First-principles data

NbRu in P-6m2, on the lattice of NbCu by DFT (PBEsol) → average DOS within approximately ±0.2 eV of the Fermi level 1.285 states/eV per atom, avg. Fermi velocity vF 4.145 10⁵ m/s
GaAlNP in Pm, +6.75% shear strain between [010] and [100] by r2SCAN+D3(BJ) → average DOS within approximately ±0.2 eV of the Fermi level 0.053 states/eV per atom
ordered GaAs0.25Sb0.75 in No. 156 by DFT (PBE) → average DOS within approximately ±0.2 eV of the Fermi level 0.037 states/eV per atom
HfZrTi2N4 in No. 65, +4.5% (001) biaxial strain by revPBE → average DOS within approximately ±0.2 eV of the Fermi level 0.471 states/eV per atom
PbGe2SnTe5 in No. 156, at 0.5 GPa by WC (remark: doubtful) → average DOS within approximately ±0.2 eV of the Fermi level 0.496 states/eV per atom
TiTaGeSi3 in No. 5, at 1.5 GPa by DFT (PBE) → average DOS within approximately ±0.2 eV of the Fermi level 0.270 states/eV per atom
ordered In2S1.5Te1.5 in No. 160 by DFT-LDA → average DOS within approximately ±0.2 eV of the Fermi level 0.333 states/eV per atom
SrSc2PbO6 in No. 123, at 9 GPa by DFT (PBE) → average DOS within approximately ±0.2 eV of the Fermi level 0.976 states/eV per atom
Fe4SeTe3 in P4mm, -4.5% uniaxial strain along [100] by PBE+D3(BJ) → average DOS within approximately ±0.2 eV of the Fermi level 0.646 states/eV per atom, spin polarisation near the Fermi level 18.26 %, maximum local spin moment 2.082 μ_B, E(ε) − E(0) 6.927 meV per atom, uniaxial stress (tension positive) -2.367 GPa
AgSnN in No. 186, keeping the NaSnN lattice by DFT-LDA (remark: doubtful) → average DOS within approximately ±0.2 eV of the Fermi level 0.048 states/eV per atom
TiMoN2 in No. 166 by AM05 → average DOS within approximately ±0.2 eV of the Fermi level 0.557 states/eV per atom, avg. Fermi velocity vF 5.356 10⁵ m/s
Fe3Co2Pt in P4/mmm by RPBE → average DOS within approximately ±0.2 eV of the Fermi level 0.673 states/eV per atom, spin polarisation near the Fermi level -55.26 %, maximum local spin moment 2.919 μ_B
B3AlP2Sb2 in No. 38, [100]–[010] shear strain: +1.8% by DFT (r2SCAN) → average DOS within approximately ±0.2 eV of the Fermi level 0.150 states/eV per atom, E(ε) − E(0) 0.740 meV per atom, shearing stress (τ) 0.793 GPa
Ru2N in No. 166, [0001]–[1-100] shear strain: +1.8% by rSCAN → average DOS within approximately ±0.2 eV of the Fermi level 1.046 states/eV per atom, avg. Fermi velocity vF 4.360 10⁵ m/s, E(ε) − E(0) 0.561 meV per atom, shearing stress (τ) 0.878 GPa
MnFeCo4Ni2 in No. 156 by DFT-LDA → average DOS within approximately ±0.2 eV of the Fermi level 1.301 states/eV per atom, spin polarisation near the Fermi level -17.93 %, maximum local spin moment 1.983 μ_B
TiNb2N3 in No. 164 by DFT (PBE) → average DOS within approximately ±0.2 eV of the Fermi level 0.449 states/eV per atom
TiMoGe in No. 189 by AM05 → average DOS within approximately ±0.2 eV of the Fermi level 0.872 states/eV per atom
IrCuAl6 in No. 187, at 7.5 GPa by DFT (r2SCAN) → average DOS within approximately ±0.2 eV of the Fermi level 0.290 states/eV per atom
LiBe2SiGe in P4/nmm, -0.5% biaxial strain in the (001) plane by DFT-LDA (remark: doubtful) → average DOS within approximately ±0.2 eV of the Fermi level 0.199 states/eV per atom
B2 MnRh, +1% (001) biaxial strain by DFT (PBE) → average DOS within approximately ±0.2 eV of the Fermi level 0.774 states/eV per atom, spin polarisation near the Fermi level 77.62 %, maximum local spin moment 3.414 μ_B, E(ε) − E(0) 2.586 meV per atom, mean in-plane stress σ∥ (positive = tensile) 2.506 GPa [expt.: unstrained MnRh (tetragonal CuAu (L1_0) type, P4/mmm): ordered moment = 2.3 μB (for Mn, 77 K, neutron diffraction)]
hexagonal close-packed silver, +3% (0001) biaxial strain by PBE+D3(BJ) → average DOS within approximately ±0.2 eV of the Fermi level 0.286 states/eV per atom, avg. Fermi velocity vF 13.09 10⁵ m/s, mean in-plane stress σ∥ (positive = tensile) 5.010 GPa
Ru3Co in No. 44, ε_[010] = -3%, uniaxial by DFT (PBEsol) → average DOS within approximately ±0.2 eV of the Fermi level 0.984 states/eV per atom, avg. Fermi velocity vF 4.063 10⁵ m/s, spin polarisation near the Fermi level 3.23 %, maximum local spin moment 0.696 μ_B, E(ε) − E(0) 19.77 meV per atom, uniaxial stress (tension positive) -16.77 GPa
V6AsN2 in P312 by DFT (r2SCAN) → average DOS within approximately ±0.2 eV of the Fermi level 0.662 states/eV per atom
ordered Mg0.75Cd0.25 in No. 221, ε_[001] = +0.8%, uniaxial by DFT (PBEsol) → average DOS within approximately ±0.2 eV of the Fermi level 0.408 states/eV per atom, avg. Fermi velocity vF 10.34 10⁵ m/s, E(ε) − E(0) 0.283 meV per atom, uniaxial stress (tension positive) 0.392 GPa
PbMgTa2N4 in No. 119 by DFT (PBE) → average DOS within approximately ±0.2 eV of the Fermi level 0.422 states/eV per atom
NbPtS4 in No. 10, at 0.5 GPa by r2SCAN+rVV10 → average DOS within approximately ±0.2 eV of the Fermi level 0.600 states/eV per atom
AuC12, two-dimensional structure by DFT (PBEsol) → average DOS within approximately ±0.2 eV of the Fermi level 0.099 states/eV per atom
LaRhAs in No. 109, ε_[110] = +1.5%, uniaxial by PW91 → average DOS within approximately ±0.2 eV of the Fermi level 0.565 states/eV per atom
CaGa2 in R-3m by WC → average DOS within approximately ±0.2 eV of the Fermi level 0.500 states/eV per atom, avg. Fermi velocity vF 6.767 10⁵ m/s
CuWO3 in No. 221 by PBE+U → average DOS within approximately ±0.2 eV of the Fermi level 0.228 states/eV per atom
RuCo in No. 221 by DFT (PBE) → average DOS within approximately ±0.2 eV of the Fermi level 1.654 states/eV per atom, avg. Fermi velocity vF 3.240 10⁵ m/s, spin polarisation near the Fermi level -50.74 %, maximum local spin moment 1.316 μ_B
Ir2RhNiAl4 in No. 99, under biaxial strain of +2.25% in the (001) plane, other dimensions fixed by DFT (PBE) → average DOS within approximately ±0.2 eV of the Fermi level 0.417 states/eV per atom, E(ε) − E(0) 16.85 meV per atom, mean in-plane stress σ∥ (positive = tensile) 8.681 GPa